HSE gives the (10-11) surface of Sr3CaRhO6 [R-3c] (ending in Sr over O, from the bulk band edges) an ionization potential of 4.76 eV.
HSE gives the (111) surface plane of Ba2SrCaSe4 [No. 10] (Ba2SrCaSe4-terminated, with Ba2SrCaSe4 beneath, from the bulk band edges) an ionization potential of 4.91 eV.
r2SCAN+rVV10 predicts that the (010) surface plane of C16H10AgClN2O4 [No. 7] (O-terminated, with 2 H (out of C2H2N2), 2 C (out of C2H), ClO (out of C2H2ClO), C2H2O2, C2H2 (out of C2H2ClO), H (out of C2H), H, AgC2, 2 C, C2N2 (out of C2H2N2) and CH2 beneath, from the bulk band edges) has an ionization potential of 7.20 eV.
r²SCAN predicts that the (211) surface of Ag3Sn2Ge3P6 [I-43m] (ending in Ge2P2 over 2 Ag, from the bulk band edges) has an ionization potential of 4.92 eV.